DFT results

Ga4As3Sb (space group P-4m2), on the lattice of In4As3Sb | DFT-PBEsol | G_VRH: 27.08 GPa | VRH Young's modulus: 57.36 GPa | elastic tensor component C11: 59.45 GPa | elastic tensor component C12: -0.72 GPa | elastic tensor component C13: 6.47 GPa | elastic tensor component C33: 51.74 GPa
BaCa3Zn2N2As2 (space group Pm) | hybrid DFT (HSE06) | volume: 21.5 Å³ per atom